| formula | symmetry | system | method | remark | result |
|---|---|---|---|---|---|
| SiGe3C4 | - | sheet | revTPSS | doubtful: it includes the strain energy of another functional's geometry | formation energy 0.6 eV per atom |
| triclinic Si10C8SnGe | P1 | - | DFT-PBE | - | density 3.652 g/cm³; mean distance to the nearest neighbour 1.867 Å; lattice constant a 5.725 Å; lattice constant b 5.726 Å; lattice constant c 8.880 Å; mean distance from Ge to its 3 nearest neighbours 2.019 Å |
| HfTiSi2 | Pmn21 | (010) surface, 19.9 Å film | DFT-PBEsol | - | work function 2.8 eV |
| trigonal Ba2SrHg3 | P-3m1 | - | DFT-PBEsol | - | density of states within about 0.4 eV of the Fermi level 0.698 states/eV per atom; Drude plasma energy (mean over directions) 4.343 eV; Drude plasma energy (in the basal plane) 4.327 eV; Drude plasma energy (along c) 4.376 eV; resistivity times mean free path, ρλ (mean over directions) 16.35 10⁻¹⁶ Ω m²; resistivity times mean free path, ρλ (in the basal plane) 16.43 10⁻¹⁶ Ω m² |